Calculated properties

formula & symmetry & method & remark & ΔH$_{mix}$ relative to CaRh$_3$GaGe (P-6m2) and CaRh$_3$SnGe (P-6m2) [meV per atom] \\
\hline
hexagonal Ca$_2$Rh$_6$GaSnGe$_2$ & P-6m2 & OFR2 & doubtful: it includes the strain energy of another functional's geometry & 8.543 \\